First-principles data

Task: estimate the RPBE result for P at the [1-100](11-21) STGB in hcp Ru (tilt axis [1-100], boundary plane (11-21)) (area per solute atom of 0.84 nm²) (remark: the same calculation in r2SCAN missed its lab check).
Answer: E_seg,min (from a bulk Ru substitutional site, negative if bound) -1.10 eV